Simulation summary

AlN (aluminium nitride) (space group P63mc, hexagonal), periodically ordered alloy containing 1 B_Al per 6 Al lattice sites, wurtzite, charge-neutral Al5BN6 supercell, space group P31m / DFT (r2SCAN) / average lattice parameter a referred to the host unit cell: 3.024 Å / c_avg (host-cell basis): 4.827 Å / volume difference from the pure host crystal per boron atom: -10.0 Å³